Simulation summary

r2SCAN+rVV10 predicts that the reaction Hf(NMe2)4 → Hf(NMe2)3* + NMe2* (Hf(NMe2)4 = tetrakis(dimethylamido)hafnium) at a full inhibitor layer of imidazole (bound by imidazole → C3H3N2* + ½ H2; 6.1 per nm²), less one molecule per cell, on bare tungsten(110) (1.48 nm² cell) (remark: the inhibitors move aside, over an unknown barrier) has a QTAIM charge of the reacting W atom at the transition state of 0.38 e, a QTAIM charge of the reacting Hf atom at the transition state of 2.42 e and a QTAIM charge of the reacting N atom at the transition state of -1.23 e.

transition-state theory on r2SCAN+rVV10 predicts that the reaction N-H* + MoO2Cl2 → N-MoO2Cl* + HCl on aminated m-HfO2(001) with 3.8 bridging NH2/nm² and 3.8 bridging OH/nm² (1.06 nm² cell, gas at 10 Pa) (remark: this method missed its lab check on sticking probabilities; a higher saddle may lie on the way; the slab has a lower form) has an Arrhenius activation energy Ea with the adsorbed state as initial state, T = 250 °C of 0.95 eV, a lg(A/s⁻¹) for the forward reaction of the adsorbed reactant, T = 250 °C of 12.5, a log10 of the forward rate constant from the adsorbed state (s⁻¹) at 250 °C of 3.4, a log10(k_rev/s⁻¹) at 250 °C of 8.9 and a lg of the reactive collision probability at the surface at 250 °C of 0.0.

transition-state theory on optB88-vdW//r2SCAN+rVV10 predicts that the reaction HfCl4 → HfCl3* + Cl* at a full inhibitor layer of aniline (bound by aniline → C6H6N* + ½ H2; 4.0 per nm²), less one molecule per cell, on Ru(0001) with a (2×2) overlayer of 0.25 ML O in hcp hollow sites (1.76 nm² cell, gas at 10 Pa) (remark: not checked against measurements; from a constrained structure, not a true saddle; with estimated vibrations) has a common logarithm of the net per-site reaction rate in s⁻¹ at 150 °C, competition from other reactions ignored of 3.4, a common logarithm of the net per-site reaction rate in s⁻¹ at 250 °C, competition from other reactions ignored of 2.9 and a common logarithm of the net per-site reaction rate in s⁻¹ at 350 °C, competition from other reactions ignored of 2.5.

transition-state theory on r2SCAN+rVV10 predicts that the reaction [C4H7O]* + Mo(CO)6 → [C4H7O]Mo(CO)5* + CO at a full inhibitor layer of butanal (bound by butanal → C4H7O* + ½ H2; 5.6 per nm²), less one molecule per cell, on clean TiN(100) (1.78 nm² cell, gas at 10 Pa) (remark: not checked against measurements; an unconfirmed saddle; with estimated vibrations) has an Arrhenius activation energy Ea with the adsorbed state as initial state, T = 250 °C of 1.93 eV, a lg(A/s⁻¹) for the forward reaction of the adsorbed reactant, T = 250 °C of 10.6, a log10 of the forward rate constant from the adsorbed state (s⁻¹) at 250 °C of -8.0, a log10(k_rev/s⁻¹) at 250 °C of 10.6 and a lg of the reactive collision probability at the surface at 250 °C of -20.1.

transition-state theory on optB88-vdW//r2SCAN+rVV10 predicts that the reaction Si-H* + SnCl4 → Si-SnCl3* + HCl on Si(100)-(2×1):H with one H per dimer atom (1.18 nm² cell, gas at 10 Pa) (remark: r2SCAN+rVV10 missed its lab check on sticking probabilities; an approximate top, which may be no true saddle) has a log10 of the forward rate constant from the adsorbed state (s⁻¹) at 250 °C of 2.6.

transition-state theory on r2SCAN+rVV10 predicts that bis(ethylcyclopentadienyl)ruthenium adsorbed on a full inhibitor layer of 1,3-diisopropylimidazol-2-ylidene (bound by IiPr → IiPr*; 1.3 per nm²), less one molecule per cell, on bare copper(111) (1.48 nm² cell, gas at 10 Pa) (remark: not checked against measurements; with estimated vibrations) has a log10 of the equilibrium fractional coverage by the intact molecule at 250 °C, ignoring reactions of -3.5.

r2SCAN+rVV10 predicts that the reaction Ru(dmbd)(CO)3 → Ru(dmbd)(CO)2* + CO* (Ru(dmbd)(CO)3 = tricarbonyl(2,3-dimethylbutadiene)ruthenium) on bare NiAl(110) (0.92 nm² cell) has a dTS(Ru–C) of the bond cleaved in the reaction of 2.52 Å, a lower bound on the imaginary frequency along the reaction coordinate at the transition state of 44 cm⁻¹ and a zero-point energy correction to the transition-state energy relative to the separated reactants of -0.02 eV.

transition-state theory on HSE06-D3(BJ)//r2SCAN+rVV10 predicts that the reaction HfCl4 → HfCl3* + Cl* at a full inhibitor layer of aniline (bound by aniline → C6H6N* + H*; 2.7 per nm²) on unpassivated a-Al2O3 slab without adsorbates (1.11 nm² cell, gas at 10 Pa) (remark: not checked against measurements; one patch of a glass that a learned potential made; other bonds change too; the product can fall back, so it assumes a further step that takes 1 s; with estimated vibrations) has a common logarithm of the net per-site reaction rate in s⁻¹ at 150 °C, competition from other reactions ignored of -10.0, a common logarithm of the net per-site reaction rate in s⁻¹ at 250 °C, competition from other reactions ignored of -8.8 and a common logarithm of the net per-site reaction rate in s⁻¹ at 350 °C, competition from other reactions ignored of -9.5.